First-principles data

- trigonal silver thioaluminate in P3m1, #156, +1.5% [0001] uniaxial strain: GGA-PBE computed E_g^dir 1.631 eV [experimental value: unstrained AgAlS2 (chalcopyrite, I-42d): band gap = 3.13 eV]
- trigonal ScYAlN3 in P3m1, #156: GGA-PBEsol (remark: doubtful: the gap is so narrow that the bands may be inverted) harmonic average of the effective mass of holes over crystal directions 0.418 mₑ